Calculated properties

| Crystal | Space group | Case | Method | Bulk elastic modulus [GPa] | measured |
|---|---|---|---|---|---|
| TaVIr10 | Imm2 | - | PET-OMat-S (machine-learned potential) | 316 | - |
| MgZrNi4 | F-43m | - | BEEF-vdW | 145 | - |
| ordered Ta0.25Nb0.75As | Cm | - | MACE-MPA-0 (machine-learned potential) | 185 | - |
| YNiCu | Pmma | - | HSE06 | 86 | - |
| CuPdAu7 | P-31m | - | PET-OMAD-S (machine-learned potential) | 166 | - |
| Pt5CuSi | P4/mmm | - | HSE06 | 227 | - |
| PuCo3C | Pm-3m | - | PET-OMat-S (machine-learned potential) | 195 | - |
| Nb | Cccm | - | PBEsol | 177 | Nb (Im-3m): bulk modulus = 170.2 GPa (298 K, isothermal) |
| RbTlSc2Se4 | P-6m2 | on the lattice of RbTlSc2S4 | HSE06 | 73 | - |
| RhPS | Pmn2_1 | - | r2SCAN | 168 | - |
| Mo4CuPt2Ni | Amm2 | - | MACE-MPA-0 (machine-learned potential) | 240 | - |
| WCr4Mo2 | R-3m | - | MACE-MPA-0 (machine-learned potential) | 286 | - |
| MnCo4MgAl2 | Pmmm | - | PET-OMat-S (machine-learned potential) | 154 | - |
| CoPt | P4/nmm | - | LDA | 277 | - |
| RuCu11 | C2/m | - | PBEsol | 179 | - |
| Ti4Mn | I4/m | - | HSE06 | 140 | - |